Computed values

Calculations on tetragonal Hf3Au4 (space group I4/mmm, No. 139) with r2SCAN meta-GGA yield a Wulff shape elongation of 1.04, an equilibrium crystal shape (ECS) flatness of 1, a proportion of the equilibrium particle surface occupied by the dominant facet type of 39 %, a Wulff-averaged surface energy of 1.688 J/m^2, a formation energy at a particle size of 5 nm of -0.347 eV atom⁻¹ and a sphericity Ψ of the equilibrium particle shape of 0.93.

With r²SCAN+rVV10, we obtain for tetragonal Sc4Al2N (space group I4/mmm, No. 139) an average volume per atom of 20 Å³ per atom.

Calculations on stannite-type CuZn2InS4 with PBEsol with ACBN0's U's yield a computed ACBN0 band gap of 1.66 eV.

Calculations on a (001)-oriented tetragonal ScTiAs2 surface (space group P4/mmm, No. 123) with r2SCAN meta-GGA yield a γ_surf of 0.7 J/m^2.

With derived from HSE06, and from the study of self-trapping (r²SCAN, with the carrier's self-interaction removed), with any spin-orbit correction, we obtain for Na2ZnSiO4 (space group Pc) a computed energy gap, corrected for any spin-orbit coupling, minus the depth of the self-trapped hole (STH) state measured from the VBM of 3.36 eV.

Calculations on Heusler Co2NbAl (space group Fm-3m, No. 225) (element: Co, temperature: 1400, vacancies: 2) with PET-OMat, by classical dynamics (remark: an upper limit) yield a log₁₀ Dtr of Co (or upper bound) at 1400 K for a vacancy fraction of 2% on its sublattice (universal-potential MD) of -8.38 cm²/s.

With r2SCAN meta-GGA, we obtain for a (010)-oriented B33 HfPt surface (space group Cmcm, No. 63) a γ_surf of 1.9 J/m^2.

With r2SCAN meta-GGA, we obtain for orthorhombic ScTi2N (space group Cmmm, No. 65) an average volume per atom of 15 Å³ per atom.

Calculations on orthorhombic CuAsSe (space group Pbcn, No. 60) with r2SCAN meta-GGA yield a computed Eg of 0.1 eV.

Calculations on orthorhombic CrMnB2 (space group Amm2, No. 38) with r2SCAN meta-GGA yield an average volume per atom of 8 Å³ per atom.

Calculations on TlSn2Se3 (space group Immm) with r²SCAN+rVV10 yield an enthalpy of formation of -0.4 eV atom⁻¹.

Calculations on a (001)-oriented tetragonal La5InSe4 surface (space group I4/m, No. 87) with r²SCAN+rVV10 yield a γ_surf of 0.7 J/m^2.

With r²SCAN+rVV10, we obtain for a (100)-oriented surface of neighborite (sodium magnesium trifluoride) a γ_surf of 0.9 J/m^2.

With rev-vdW-DF2, we obtain for monoclinic tantalum(IV) telluride (space group C2/m, No. 12) a theoretical density of 9.15 g/cm³, a decomposition energy ΔEd (compound minus competing phases) of -41 meV per atom and a DOS at the Fermi level of 0.36 per eV per atom. Experimentally, TaTe2 (C2/m) has a density of 9.4 g/cm³.

With DFT (PBEsol), we obtain for a neutral C vacancy (V_C) in monoclinic TiNb5C6 (space group C2/m, No. 12) (C-rich growth conditions) a formation energy E_f of 0.1 eV.

Calculations on Bi2In2Se5 (space group P-3m1) with HSE06 hybrid DFT yield a computed Eg of 0.0 eV.

With r²SCAN+rVV10, we obtain for Hg4Se3S (space group P3221) a computed min. direct gap of 1.22 eV.

Calculations on orthorhombic La6ZnSi2 (space group Immm, No. 71) with r2SCAN meta-GGA yield an average volume per atom of 30 Å³ per atom.

With optB88-vdW, we obtain for monoclinic zirconium tritelluride (ZrTe3) (space group P21/m, No. 11) a magnetic moment per atom of 0.0 μB/atom.

Calculations on CaZnF4 (space group I41/a) with r2SCAN meta-GGA yield a theoretical density of 3.97 g/cm³, a decomposition energy ΔEd (compound minus competing phases) of 13 meV per atom and an atomisation energy per atom of 4.56 eV atom⁻¹.

Calculations on orthorhombic LaOSe (space group Cmce, No. 64) with HSE06 hybrid DFT yield a computed min. direct gap of 2.27 eV, a computed SOC-corrected band gap of 1.38 eV, a theoretical density of 6.21 g/cm³ and a decomposition energy ΔEd (compound minus competing phases) of 26 meV per atom.

With HSE06 hybrid DFT, we obtain for triclinic indium orthovanadate (InVO4) (space group P-1, No. 2) a computed min. direct gap of 4.95 eV, a theoretical density of 4.33 g/cm³ and a decomposition energy ΔEd (compound minus competing phases) of 13 meV per atom. Experimentally, InVO4 (phase not stated) has a density of 4.61 g/cm³ (crystalline phase).

With r²SCAN+rVV10, we obtain for K2Ca(SeO3)2 (space group R-3) an average volume per atom of 16 Å³ per atom.

With r2SCAN meta-GGA, we obtain for the (001) surface of La4InTe3 (space group I4/mmm) (remark: on the La2InTe side of (001), O next to La, H to In and La) an activation barrier Ea for H2O(ads) dissociation calculated with the r2SCAN functional of 0.55 eV, an E_ads(dissociated H2O, adjacent fragments, r2SCAN) of -1.51 eV and a TS energy for H2O bond scission calculated with the r2SCAN meta-GGA of -0.212 eV.